Computed values

DFT-r2SCAN predicts that substitutional Y on the Ga site at a pure-screw threading dislocation (b = c) in GaN [P6_3mc] (Burgers vector b = [0001], ξ ∥ [0001], most stable core structure found, defect spacing of 10.4 Å along the dislocation line) has a distance from Y to its nearest atom (in the bulk, charge 0) of 2.18 Å, a Löwdin charge of Y (in the bulk, charge 0) of 1.07 e and a relaxation volume (in the bulk, charge 0) of 11.4 Å³.